Simulation summary

Compound	Space group	System	Functional	Remark	Result	measured
CuBiOTe	P4/nmm	(100) surface, 4.0 Å film	PBE+D3(BJ)	-	work function 3.59 eV	-
Nb2TaCN2	I4mm	S substituting for N (next to 2 Nb and 4 Ta), 1 in 10	r2SCAN meta-GGA	-	density of states within about 0.4 eV of the Fermi level 0.354 states/eV per atom	-
orthorhombic cesium triiodide (CsI3)	Pnma	(001) face, t_film = 10.1 Å	r2SCAN+rVV10	doubtful: it includes the strain energy of another functional's geometry	surface energy 0.17 J/m2	-
cubic Pd-Al compound PdAl2	Fm-3m	(111) face, t_film = 17.2 Å	DFT (PBE)	-	work function 4.07 eV	-
2H-tin disulfide	-	-	r2SCAN+D3(BJ)	-	lattice constant a 3.658 Å; lattice constant c 5.945 Å; density 4.406 g/cm³; mean distance to the nearest neighbour 2.569 Å; mean spacing of the layers 5.945 Å	a = 3.649, c = 5.902 Å (single crystal, grown by chlorine vapor transport, 730-680 C, X-ray diffraction), density 4.5 g/cm³ (288 to 298 K)
rhombohedral GeBi2Te4	R-3m	2D sheet, 2-layer	DFT-LDA	-	ionization energy 5.09 eV	-
orthorhombic ruthenium nickel silicide (RuNiSi2)	Pmn2_1	neutral ruthenium-on-nickel antisite, 32-site supercell	DFT (PBE)	-	mean outward shift of the defect site's first shell of neighbours 0.019 Å; largest shift of a host atom 0.115 Å	-
tetragonal iridium cobalt cadmium silicide (IrCoCdSi)	P4mm	(110) face, t_film = 6.0 Å	DFT-LDA	-	density of states within about 0.2 eV of the Fermi level 0.952 states/eV per atom; spin polarisation near the Fermi level -19.69 %; largest spin moment on one atom 0.269 μB	-